Q: What does PBE+D3(BJ) give for Sc2Se2Te (R3m) (-0.5% biaxial strain in the (0001) plane) (remark: without LO-TO splitting)?
A: The maximum zone-center phonon frequency (no LO-TO splitting) is 281 1/cm.

Task: estimate the DFT-r2SCAN result for B2 ruthenium monosilicide.
Answer: Hill-averaged shear modulus GH 115.9 GPa, aggregate Young's modulus Y (VRH) 306.1 GPa, C11 549.6 GPa, C12 151.7 GPa, C44 79.41 GPa and polycrystalline Poisson's ratio ν (Hill average) 0.321

Q: What does DFT-PBEsol give for SrCaS2 (P4/mmm)?
A: The bulk modulus B is 57 GPa.

Task: estimate the DFT-PBEsol result for VWO5 (Pmn2_1, No. 31) (pressurized to 6 GPa).
Answer: atomic volume 12.2 Å³ per atom

Q: What does DFT (LDA) give for PbWSe4 (P2/m, No. 10)?
A: The electronic density of states near the Fermi level (within about 0.2 eV) is 0.365 states/eV per atom.

Q: What does AM05 give for Co5Pd (Amm2, No. 38) ((001) plane strained biaxially by +3%, remaining dimensions unchanged)?
A: The electronic density of states near the Fermi level (within about 0.4 eV) is 1.042 states/eV per atom, the spin polarization P close to the Fermi level is -66.43 % and the max. atomic spin moment ms is 1.758 μB.

Task: estimate the DFT-PBE result for CoCu (P-6m2) (+2.25% biaxial strain in the (10-10) plane).
Answer: net magnetization 0.83 Bohr magnetons per atom

Task: estimate the MACE-MPA-0 (machine-learned potential) result for ordered Na0.5Li0.5AlO2 (C222_1, No. 20).
Answer: Hill-averaged shear modulus GH 46.32 GPa, aggregate Young's modulus Y (VRH) 116.9 GPa, polycrystalline Poisson's ratio ν (Hill average) 0.262, polycrystalline longitudinal sound velocity 7.510 km s⁻¹, polycrystalline transverse sound velocity 4.264 km s⁻¹ and ΘD (elastic) 615.6 K

Task: estimate the PET-OMat-S (machine-learned potential) result for germanium antimonide (Fm-3m, No. 225).
Answer: atomic volume 24.8 Å³ per atom

Q: What does DFT-PBEsol give for Sc3TlN (Pm-3m, No. 221)?
A: The polycrystalline Poisson's ratio ν (Hill average) is 0.199, the polycrystalline longitudinal sound velocity is 5.862 km s⁻¹, the polycrystalline transverse sound velocity is 3.595 km s⁻¹ and the ΘD (elastic) is 457.1 K.

Q: What does HSE06@PBE give for ZrSiC2 (R3m, No. 160)?
A: The theoretical direct band gap is 1.813 eV.

Task: estimate the rigid-ion Morse (force field) result for ordered Ba0.5Sr0.5ZrO3 (Amm2, No. 38) (remark: doubtful).
Answer: atomic volume 14.6 Å³ per atom